DFT results

Within DFT-r2SCAN, a neutral V_Ge center (site 5 of 11) in monoclinic SnGe11 (Pm, no. 6) (in the tin-rich limit, using a cell of 24 atoms) is found to have an E_form of 2.7 eV.

hexagonal YScCS (P63mc, no. 186) was studied in optPBE-vdW (remark: doubtful: it includes the strain energy of another functional's geometry), where its formation enthalpy equals -1.5 eV per atom.

orthorhombic Y2Rh2In (Immm, no. 71) was studied in SevenNet-l3i5 (machine-learned potential), where its volume equals 22 Å³/atom.

Within DFT-PBEsol, a neutral V_Cs center in orthorhombic Cs2Mn3Te4 (Ibam, no. 72) (supercell size: 36 atoms, reference: pure elements) (remark: not the ground state; doubtful: it relaxed to a cell whose proportions differ from the given one's by over 8%) is found to have an E_form of 2.2 eV.